hybrid DFT (HSE06) predicts that an iron–gold defect pair (Feᵢ–Au_Si) in Si-I (charge -1, spin 2, about Cs symmetry, nucleus: Si with 3 Si at 2.33 to 2.34 Å, 1 Au at 2.41 Å and 1 Fe at 2.88 Å, 2.88 Å from the atom with the most spin) (remark: the ground state is unsure; the isotropic part lacks core polarization) has a Fermi-contact hyperfine coupling a for silicon-29 of -11.4 MHz and a ²⁹Si anisotropic hyperfine parameter b (with A∥ = a + 2b) of -0.68 MHz.